Nb4N3 (I4/mmm, #139), O bound to the N vacancy, ground-state N site, CN of O = 6 Nb, including the cost of creating the vacancy, O delivered from H2O with H2 evolved, N to its elemental state / r2SCAN (remark: not checked against measurements) / solution energy (without zero-point energy) 1.17 eV / solution energy (with zero-point energy) 0.94 eV
Hf interstitial in a-Ru50Zr50, atom relaxed after insertion at the largest voids, unweighted mean over sites / RPBE on r2SCAN geometries (remark: not checked against measurements; a learned potential made the glass) / solution energy (against bulk Hf) -0.15 eV
Ta4N5 (I4/m), Rh on N's site, the lowest of the inequivalent sites / r2SCAN (remark: not checked against measurements) / solution energy (against bulk Rh and N2) 3.30 eV
NbB2 (P6/mmm), interstitial W / RPBE on r2SCAN geometries (remark: not checked against measurements; it pushes an atom of B off its site) / solution energy (against bulk W) 10.07 eV
NbSi2 (niobium disilicide) (P6222, #180), hydrogen at an interstitial site, most favorable position, H surrounded by 2 Si and 2 Nb atoms, with respect to H in gaseous H2 / PBEsol on rescaled r2SCAN geometries (remark: not checked against measurements) / solution energy (without zero-point energy) 0.58 eV / solution energy (with zero-point energy from r2SCAN) 0.65 eV
Ta2C (tantalum hemicarbide) (P-3m1, #164), yttrium substitutional on tantalum, rich limits from the elemental reference phases or the onset of spontaneous vacancy formation, neglecting secondary compound phases / PBEsol on r2SCAN geometries (remark: not checked against measurements) / solution energy (Ta-rich, Y from bulk Y) 2.07 eV / solution energy (C-rich, Y from bulk Y) 1.07 eV
TiC (titanium monocarbide) (Fm-3m, #225), Ar bound to the C vacancy, Ar neighbors: 6 Ti + 12 C, incl. vacancy formation energy, μ(Ar) from Ar(g), μ(C) from elemental C / PBEsol on rescaled r2SCAN geometries (remark: not checked against measurements) / solution energy (without zero-point energy) 5.97 eV / solution energy (with zero-point energy from r2SCAN) 6.02 eV
AlTa2C (P63/mmc, #194), scandium substitutional on tantalum / optB86b-vdW on r2SCAN geometries (remark: not checked against measurements) / solution energy (against bulk Sc and bulk Ta) -0.51 eV
Mo2N (dimolybdenum nitride) (I41/amd, #141), chromium substitutional on molybdenum / PBEsol on r2SCAN geometries (remark: not checked against measurements; the host's order may not be its lowest; the perfect host can distort, which makes this less sure; may not be converged with the cell's size) / solution energy (against bulk Cr and bulk Mo) 0.00 eV
extra Rh atom in organosilicate glass (SiCOH) with one methyl group to three Si, in the 0 charge state, mean over the most stable site of each cell / DD-PBE0 on r2SCAN geometries (remark: not checked against measurements; the glass is a bond-switching model) / solution energy (against a free Rh atom) -1.04 eV
IrO2 (iridium dioxide) (P42/mnm, #136), scandium substitutional on iridium, rich limits from the elemental reference phases or the onset of spontaneous vacancy formation, neglecting secondary compound phases / RPBE on r2SCAN geometries (remark: not checked against measurements) / solution energy (Ir-rich, Sc from bulk Sc) -6.65 eV / solution energy (O-rich, Sc from bulk Sc) -8.47 eV
TaC (tantalum monocarbide) (Fm-3m, #225), bromine at an interstitial site, most stable, Br replaces an C atom and kicks it out, 6 C and 6 Ta around Br, host C displaced off lattice sites, Br chemical potential from Br2 molecules in the gas phase / r2SCAN (remark: not checked against measurements; the small cell strains the interstitial, raising its energy) / solution energy (without zero-point energy) 10.45 eV / solution energy (with zero-point energy) 10.48 eV
Sc interstitial in a-Si2N2O, charge state +3, EF at midgap, averaged over the lowest-energy site of each cell / DD-PBE0 on r2SCAN geometries (remark: not checked against measurements; a learned potential made the glass; the guest binds to a flaw of the glass in some cells) / solution energy (against a free Sc atom) -3.51 eV
a-CaMgSi2O6, one H2O molecule, most stable site in a single supercell, center 0.99 Å from the nearest unperturbed host atom, shortest guest–host distance d(H–O) = 1.41 Å / r2SCAN on r2SCAN+rVV10 geometries (remark: not checked against measurements; a learned potential made the glass; bonds of the glass change; for the intact gas, which may also react with the glass) / solution energy (from the free gas, negative if bound) -1.03 eV
Ir interstitial in a-GeSe2, charge state +2, EF at midgap, averaged over the lowest-energy site of each cell / HSE06 on r2SCAN geometries (remark: not checked against measurements; a learned potential made the glass; the guest binds to a flaw of the glass in some cells) / solution energy (against a free Ir atom) -6.06 eV
Au interstitial in a-Mo2C, atom relaxed after insertion at the largest voids, unweighted mean over sites / r2SCAN (remark: not checked against measurements; a learned potential made the glass) / solution energy (against bulk Au) 2.35 eV